Computed values

Au2CsF8Na [Imm2] was studied in DFT (r2SCAN) (remark: doubtful: it relaxed to a cell whose proportions differ from the given one's by over 8%; without LO-TO splitting), where its highest zone-center phonon equals 607 cm-1.

Within DFT (r2SCAN), CaAgZnSi2 [I-4m2] (+3% biaxial strain in the (001) plane) is found to have a lowest optical phonon at the zone centre (negative if imaginary) of 71.15 cm⁻¹.